First-principles data

formula, space group, theory, refractive index at long wavelengths, electronic permittivity, refractive index at 589 nm, birefringence at long wavelengths, birefringence at 589 nm, Abbe number
monoclinic C5H9N3O2, No. 14, r²SCAN+rVV10 shifted to the HSE06 gap, 1.62, 2.61, 1.64, 0.192, 0.204, 47